According to the Bethe-Salpeter equation (on r2SCAN's bands), ZnBr2O6 [P3] (gap: G0W0) has a BSE binding energy of the lowest singlet exciton of 1.099 eV, a first bright exciton energy above S1 of 153 meV, a total oscillator strength of the first bright excitonic transition of 1.26 per nm³, a polarization-maximized oscillator strength of the lowest bright excitonic transition of 1.9 per nm³ and an energy of the lowest singlet exciton relative to the lowest triplet of 601.8 meV. At the the Bethe-Salpeter equation (on r2SCAN's bands) level, RhScO3 [R-3] shows a BSE binding energy of the lowest singlet exciton of 1.027 eV, an offset of the lowest optically bright exciton above S1 of 131 meV, a total oscillator strength of the first bright excitonic transition of 0.16 per nm³, a polarization-maximized oscillator strength of the lowest bright excitonic transition of 0.2 per nm³ and an energy of the lowest singlet exciton relative to the lowest triplet of 436.1 meV. At the the Bethe-Salpeter equation (on r2SCAN's bands) level, VSnRbO4 [P3] (gap: G0W0) shows a BSE binding energy of the lowest singlet exciton of 1.365 eV, a first bright exciton energy above S1 of 76 meV, an energy difference ΔE between the first non-dark singlet state and the lowest singlet state of 0.000 meV, a total oscillator strength of the first bright excitonic transition of 1.44 per nm³, a polarization-maximized oscillator strength of the lowest bright excitonic transition of 2.2 per nm³ and an energy of the lowest singlet exciton relative to the lowest triplet of 358.9 meV. At the the Bethe-Salpeter equation (on r2SCAN's bands) level, SrCaI2F2 [P4mm] shows a BSE binding energy of the lowest singlet exciton of 0.673 eV, a first bright exciton energy above S1 of 0.000 meV, a total oscillator strength of the first bright excitonic transition of 2.17 per nm³, a polarization-maximized oscillator strength of the lowest bright excitonic transition of 3.3 per nm³ and an energy of the lowest singlet exciton relative to the lowest triplet of 141.2 meV. Measurements on BN (hexagonal, P63/mmc) find an exciton binding energy of 130 meV. According to the Bethe-Salpeter equation (on r2SCAN's bands), BN [R-3m] has a BSE binding energy of the lowest singlet exciton of 0.681 eV, a first bright exciton energy above S1 of 31 meV, a total oscillator strength of the first bright excitonic transition of 15.46 per nm³ and an energy of the lowest singlet exciton relative to the lowest triplet of 73.5 meV. At the the Bethe-Salpeter equation (on r2SCAN's bands) level, Al2K2Sb2O7 [P-3m1] (gap: G0W0) shows a BSE binding energy of the lowest singlet exciton of 1.085 eV, a first bright exciton energy above S1 of 0.000 meV, a total oscillator strength of the first bright excitonic transition of 4.75 per nm³, a polarization-maximized oscillator strength of the lowest bright excitonic transition of 7.1 per nm³ and an energy of the lowest singlet exciton relative to the lowest triplet of 759.3 meV. At the the Bethe-Salpeter equation (on r2SCAN's bands) level, K2GeF6 [P-3m1] (gap: G0W0) shows a BSE binding energy of the lowest singlet exciton of 2.671 eV, a first bright exciton energy above S1 of 644 meV, an energy difference ΔE between the first non-dark singlet state and the lowest singlet state of 644 meV, a total oscillator strength of the first bright excitonic transition of 1.63 per nm³, a polarization-maximized oscillator strength of the lowest bright excitonic transition of 4.9 per nm³ and an energy of the lowest singlet exciton relative to the lowest triplet of 339.9 meV. At the the Bethe-Salpeter equation (on r2SCAN's bands) level, rhombohedral NbScPb2O6 [R3m] shows a BSE binding energy of the lowest singlet exciton of 0.276 eV. At the the Bethe-Salpeter equation (on r2SCAN's bands) level, α-AlAsO4 (gap: G0W0) shows a BSE binding energy of the lowest singlet exciton of 1.379 eV, a first bright exciton energy above S1 of 473 meV, an energy difference ΔE between the first non-dark singlet state and the lowest singlet state of 32 meV, a total oscillator strength of the first bright excitonic transition of 0.46 per nm³, a polarization-maximized oscillator strength of the lowest bright excitonic transition of 1.4 per nm³ and an energy of the lowest singlet exciton relative to the lowest triplet of 434.2 meV. At the the Bethe-Salpeter equation (on r2SCAN's bands) level, NbNaO3 [R3c] (gap: G0W0) shows a BSE binding energy of the lowest singlet exciton of 0.662 eV, an energy difference ΔE between the first non-dark singlet state and the lowest singlet state of 196 meV and an energy of the lowest singlet exciton relative to the lowest triplet of 155.2 meV. According to the Bethe-Salpeter equation (on r2SCAN's bands), PdZn2Br6 [C2] has a BSE binding energy of the lowest singlet exciton of 1.230 eV, a first bright exciton energy above S1 of 862 meV and an energy of the lowest singlet exciton relative to the lowest triplet of 570.6 meV. At the the Bethe-Salpeter equation (on r2SCAN's bands) level, scheelite WCaO4 shows a BSE binding energy of the lowest singlet exciton of 1.542 eV, a first bright exciton energy above S1 of 324 meV, a total oscillator strength of the first bright excitonic transition of 0.32 per nm³ and an energy of the lowest singlet exciton relative to the lowest triplet of 249.5 meV. According to the Bethe-Salpeter equation (on r2SCAN's bands), vacancy-ordered double perovskite Cs2TeCl6 [Fm-3m] has a BSE binding energy of the lowest singlet exciton of 0.844 eV, a first bright exciton energy above S1 of 0.000 meV, a total oscillator strength of the first bright excitonic transition of 1.40 per nm³ and an energy of the lowest singlet exciton relative to the lowest triplet of 1052.7 meV. According to the Bethe-Salpeter equation (on r2SCAN's bands), ZrNBr [Pmmn] has a BSE binding energy of the lowest singlet exciton of 0.298 eV, a first bright exciton energy above S1 of 0.000 meV and a total oscillator strength of the first bright excitonic transition of 0.53 per nm³. At the the Bethe-Salpeter equation (on r2SCAN's bands) level, WSnO4 [I4_1/a] (gap: G0W0) shows a BSE binding energy of the lowest singlet exciton of 0.397 eV, a first bright exciton energy above S1 of 0.000 meV, a total oscillator strength of the first bright excitonic transition of 4.64 per nm³ and a polarization-maximized oscillator strength of the lowest bright excitonic transition of 7.0 per nm³. At the the Bethe-Salpeter equation (on r2SCAN's bands) level, ReNa3O2N2 [Fmm2] shows a BSE binding energy of the lowest singlet exciton of 2.356 eV, a first bright exciton energy above S1 of 0.000 meV, a total oscillator strength of the first bright excitonic transition of 0.17 per nm³ and an energy of the lowest singlet exciton relative to the lowest triplet of 483.5 meV. At the the Bethe-Salpeter equation (on r2SCAN's bands) level, WNbLiO6 [R3] (gap: HSE06) shows a BSE binding energy of the lowest singlet exciton of 0.718 eV, a first bright exciton energy above S1 of 125 meV, an energy difference ΔE between the first non-dark singlet state and the lowest singlet state of 85 meV, a total oscillator strength of the first bright excitonic transition of 0.14 per nm³, a polarization-maximized oscillator strength of the lowest bright excitonic transition of 0.2 per nm³ and an energy of the lowest singlet exciton relative to the lowest triplet of 324.7 meV. At the the Bethe-Salpeter equation (on r2SCAN's bands) level, CeLiNS [P4/nmm] shows a BSE binding energy of the lowest singlet exciton of 0.367 eV, a first bright exciton energy above S1 of 0.000 meV, a total oscillator strength of the first bright excitonic transition of 1.27 per nm³, a polarization-maximized oscillator strength of the lowest bright excitonic transition of 1.9 per nm³ and an energy of the lowest singlet exciton relative to the lowest triplet of 102.6 meV. At the the Bethe-Salpeter equation (on r2SCAN's bands) level, Ge2ICl7 [R3m] shows a BSE binding energy of the lowest singlet exciton of 2.408 eV, a first bright exciton energy above S1 of 1334 meV, a total oscillator strength of the first bright excitonic transition of 0.47 per nm³, a polarization-maximized oscillator strength of the lowest bright excitonic transition of 1.4 per nm³ and an energy of the lowest singlet exciton relative to the lowest triplet of 485.6 meV. At the the Bethe-Salpeter equation (on r2SCAN's bands) level, RhCs3ClF5 [Cm] shows a BSE binding energy of the lowest singlet exciton of 3.875 eV, an energy difference ΔE between the first non-dark singlet state and the lowest singlet state of 3279 meV and an energy of the lowest singlet exciton relative to the lowest triplet of 583.3 meV.